DFT results

Within PET-OMat-S (machine-learned potential), the MnAl3(100) surface (P4_2/mnm, tetragonal) (9.3 Å film) is found to have a surface energy of 1.63 J/m2.
Within hybrid DFT (HSE06), Ca at the Nb position in 211 MAX phase Nb2AlC (1 in 16) is found to have a substitution energy of 2.58 eV.
Pb at the Al position in Al2B5N7 (C2, monoclinic) (1 in 6) was studied in DFT (PBEsol), where its net spin moment of the cell equals 0.980 μB and its largest spin moment on one atom equals 0.151 μB.
Within PET-OMat-S (machine-learned potential), a neutral Zn monovacancy (site 7 of 7) in HgZn7SeTe7 (Pm, monoclinic) (32-atom cell, from the pure elements) is found to have a defect formation energy of 1.85 eV.